{"formula": "orthorhombic perovskite barium cerate", "sg": "#62", "xc": "GGA-PBE", "net spin moment [μB/atom]": 0.00}
{"formula": "Ga4Sc", "sg": "#74", "xc": "r²SCAN", "net spin moment [μB/atom]": 0.00}
{"formula": "TiMg3O4", "sg": "#13", "xc": "r²SCAN", "volume [Å^3/atom]": 9.6}
{"formula": "AlCoY2O6", "sg": "#11", "xc": "GGA-PBE", "bulk modulus B [GPa]": 193}